DFT results

formula	symmetry	theory	ε′(633 nm)	imaginary part of the dielectric constant at a wavelength of 633 nm
Ti2GeN	R-3m	DFT (r2SCAN)	1.4	19
Fe1 Pd2 Pt1	P4/mmm, #123	DFT (r2SCAN)	-15	25
Ga1 La1 Pt1	Pnma, #62	DFT (r2SCAN)	-1.3	13
Bi4 Sn1 Sr2	P-4m2, #115	r²SCAN+rVV10	1.1	11
La6RuAg5	Cmmm	DFT (r2SCAN)	0.09	17
SrCoAl4	Pmma	DFT (r2SCAN)	4.9	25
Ag1 Nb2 S4	P3m1, #156	r²SCAN+rVV10	12	4.9
LaPtSi	P-6m2	DFT (r2SCAN)	-6.4	15
In6 Mg1 Ni1 Sr2	P-3m1, #164	DFT (r2SCAN)	-4.9	19
NbGaSi	Cmcm	DFT (r2SCAN)	17	19
Ca1 Cu1 Y2	P4/mmm, #123	DFT (r2SCAN)	-7.3	14
Pd3 Sb8 Zn1	R-3, #148	DFT (r2SCAN)	1.3	33
Mo1 Si2 Ti8	C2/m, #12	DFT (r2SCAN)	0.68	23
Er5 Pt3	P63/mcm, #193	DFT (r2SCAN)	-3.6	20
Ca1 Rh2 Sn1	Fm-3m, #225	DFT (r2SCAN)	4.0	12
Co5 V3	Cmmm, #65	DFT (r2SCAN)	11	38
Pd3 Pt3 Y2	Pmmm, #47	DFT (r2SCAN)	17	20
BaCo2GeP	I4mm	DFT (r2SCAN)	-1.2	12
Pd14AlSn	P4/mmm	DFT (r2SCAN)	-12	19
Au4 Ba1 Mg2 Zn1	R-3m, #166	DFT (r2SCAN)	-11	25
YbTaH7	P21/m	DFT (r2SCAN)	7.0	1.4
Ag1 Au6 Ga1	P4/mmm, #123	DFT (r2SCAN)	-11	5.5
Mg1 Pt2 Zr1	Fm-3m, #225	DFT (r2SCAN)	-4.0	6.2
Al1 Ba1 In1	C2/m, #12	DFT (r2SCAN)	4.5	29